First-principles data

Q: What does DFT (LDA) give for GaAl4N5 (I-4) (at 5 GPa)?
A: The computed direct gap Eg,dir is 3.664 eV.

Task: estimate the r2SCAN+SOC result for Ba4P2O (Cmce) (-0.5% biaxial strain in the (001) plane).
Answer: atomic volume 32 A^3/atom

Task: estimate the DFT-PBEsol result for hexagonal BeNaSb (P6_3/mmc).
Answer: lowest zone-center optical phonon frequency (negative if imaginary) 48.60 cm⁻¹, orientation-averaged phonon thermal conductivity at 300 K 6.607 W/m-K, lattice contribution to the thermal conductivity normal to the c axis at 300 K 9.239 W/m-K, c-axis lattice thermal conductivity at 300 K 1.344 W/m-K and average lattice thermal conductivity of the isotopically pure crystal at 300 K 6.658 W/m-K

Q: What does DFT-PBEsol give for orthorhombic AlLaO8Ta2 (Cmmm)?
A: The atomic volume is 12 A^3/atom.

Task: estimate the HSEsol+SOC result for hexagonal InSbSn (P6_3mc) (-1.2% uniaxial strain along [0001]) (remark: doubtful).
Answer: near-Fermi-level density of states (DOS, window half-width ≈ 0.2 eV) 0.340 states/eV per atom

Q: What does DFT-PBEsol give for tetragonal CaN2Sn (I-42d) (remark: doubtful)?
A: The static k value is 14.

Task: estimate the SevenNet-0 (machine-learned potential) result for trigonal IrTe2Tl (P-3m1).
Answer: VRH shear modulus G 9.28 GPa, Hill Young's modulus EH 25.63 GPa, stiffness matrix element C11 64.78 GPa, stiffness matrix element C12 43.67 GPa, stiffness matrix element C13 25.76 GPa and stiffness matrix element C33 33.99 GPa

Q: What does DFT (LDA) give for monoclinic Ge4Mn3Ti5 (C2/m) (remark: doubtful: it includes the strain energy of another functional's geometry)?
A: The E_f is -0.5 eV per atom.

Task: estimate the DFT-PBEsol result for orthorhombic Mg3PbSe2Te2 (Amm2).
Answer: lowest zone-center optical phonon frequency (negative if imaginary) 19.15 cm⁻¹, one-third of the trace of the high-frequency dielectric tensor 7.218 and isotropically averaged refractive index n(λ → ∞) 2.687

Q: What does DFT (r2SCAN) give for epsilon1-Cu3Ge (Pmmn) (remark: without LO-TO splitting)?
A: The highest-frequency Γ mode without LO–TO splitting is 241 cm⁻¹.

Q: What does DFT-PBEsol give for Au4In7Pd (P-43m) (remark: without LO-TO splitting)?
A: The highest-frequency Γ mode without LO–TO splitting is 160 cm⁻¹.

Task: estimate the HSEsol result for tetragonal BrCa2H2I (P4mm) (on the lattice of Sr2H2BrI).
Answer: computed energy gap 3.9 eV

Task: estimate the HISS result for tetragonal BaCa2OP2Sr (I4mm) (-1% uniaxial strain along [001]).
Answer: computed direct gap Eg,dir 1.754 eV, E_strained − E_unstrained 0.706 meV atom⁻¹ and applied uniaxial stress (σ > 0 for tension) -0.943 GPa

Task: estimate the DFT-PBEsol result for trigonal ordered Zn0.5Cd0.5Se (P3m1) (2 + 2 superlattice).
Answer: atomic volume 25 A^3/atom

Q: What does rMS-RPBEl give for Sc2PdRh (P4/mmm)?
A: The E_f is -1.0 eV per atom.

Q: What does PBE0@PBE give for Cd2HgZnTe4 (P-4m2)?
A: The computed direct gap Eg,dir is 1.863 eV.

Q: What does GW (G0W0@PBE) give for tetragonal BeLiP (P4/nmm) (+1.5% uniaxial strain along [001])?
A: The computed energy gap is 2.0 eV.

Task: estimate the r2SCAN+D4 result for monoclinic ordered Mg0.5Zn1.5SiO4 (Cm).
Answer: harmonic average of the effective mass of holes over crystal directions 1.243 m₀

Measurements on CaTiO3 (orthorhombic phase II, Pnma) find a density of 4.1 g/cm³ (298 K).
Q: What does hybrid DFT (HSE06) give for CaTiO3 (Imma)?
A: The density ρ is 4.060 g cm⁻³, the mean nearest-neighbour distance is 2.021 Å, the lattice constant a is 5.412 Å, the cell length b is 7.589 Å, the cell parameter along the c axis is 5.414 Å and the average distance from the Ti site to its 6 nearest neighbors is 1.944 Å.

Q: What does DFT-PBEsol give for GaAl4P5 (R3m)?
A: The atomic volume is 20 A^3/atom.

Q: What does DFT (r2SCAN) give for tetragonal ordered Cs0.5Rb0.5LiTe (P4mm)?
A: The atomic volume is 34 A^3/atom.

Task: estimate the DFT (r2SCAN) result for orthorhombic AlCr2Fe (Pmmm) (+2.4% biaxial strain in the (001) plane).
Answer: total magnetic moment per atom 0.4 Bohr magnetons per atom

Q: What does M06-SX give for CsPdBr3 (C2/m) (+3% biaxial strain in the (100) plane)?
A: The computed energy gap is 3.2 eV.

Q: What does DFT (r2SCAN) give for trigonal IrPt2 (P-3m1)?
A: The (ρλ)_ab is 4.467 10⁻¹⁶ Ω m² and the ρλ along the c-axis is 4.463 10⁻¹⁶ Ω m².